First-principles data

In3AlBi4 (P-4m2) was studied in r2SCAN, where its theoretical density equals 6.790 g/cc, its avg. NN distance r_NN equals 2.868 angstrom, its unit-cell edge length a equals 4.714 angstrom, its c-axis lattice parameter equals 13.29 angstrom and its average Bi-site bond length (4 nearest neighbors) equals 2.884 angstrom. LiCd2InTe3Se (Cm) was studied in HSE06, where its theoretical density equals 5.165 g/cc, its avg. NN distance r_NN equals 2.680 angstrom, its unit-cell edge length a equals 9.099 angstrom, its lattice constant b equals 9.039 angstrom, its c-axis lattice parameter equals 7.745 angstrom and its conventional-cell β equals 125.3 degrees. CsLiZnS2 (I-4m2) was studied in r2SCAN, where its theoretical density equals 3.865 g/cc, its avg. NN distance r_NN equals 2.647 angstrom, its unit-cell edge length a equals 4.044 angstrom, its c-axis lattice parameter equals 14.16 angstrom and its average S-site bond length (4 nearest neighbors) equals 2.400 angstrom. In6Te3SeS2 (P1) was studied in r²SCAN+D3(BJ), where its theoretical density equals 5.733 g/cc, its avg. NN distance r_NN equals 2.666 angstrom, its unit-cell edge length a equals 6.571 angstrom, its lattice constant b equals 6.695 angstrom, its c-axis lattice parameter equals 8.594 angstrom and its average distance from Se to its 3 nearest neighbors equals 2.707 angstrom. Within r2SCAN, Mg6S5 (C2/m) is found to have a theoretical density of 2.494 g/cc, an avg. NN distance r_NN of 2.562 angstrom, a unit-cell edge length a of 6.301 angstrom, a lattice constant b of 10.91 angstrom, a c-axis lattice parameter of 6.292 angstrom and a conventional-cell β of 109.5 degrees. Within r²SCAN+D3(BJ), Zr4TeSe7 (P3m1) is found to have a theoretical density of 5.484 g/cc, an avg. NN distance r_NN of 2.699 angstrom, a unit-cell edge length a of 7.620 angstrom, a c-axis lattice parameter of 6.294 angstrom, an average distance from Te to its 3 nearest neighbors of 2.894 angstrom and an average distance from Se to its 3 nearest neighbors of 2.691 angstrom. Within r2SCAN, NaAg2ScCl6 (R-3) is found to have a theoretical density of 3.442 g/cc, an avg. NN distance r_NN of 2.550 angstrom, a unit-cell edge length a of 6.843 angstrom, a c-axis lattice parameter of 17.72 angstrom, an average distance from Na to its 6 nearest neighbors of 2.774 angstrom and an average distance from Ag to its 6 nearest neighbors of 2.814 angstrom. Be2Zn2TeSe3 (Pm) was studied in r2SCAN, where its theoretical density equals 5.018 g/cc, its avg. NN distance r_NN equals 2.337 angstrom, its unit-cell edge length a equals 6.447 angstrom, its lattice constant b equals 3.884 angstrom, its c-axis lattice parameter equals 6.785 angstrom and its conventional-cell β equals 90.42 degrees.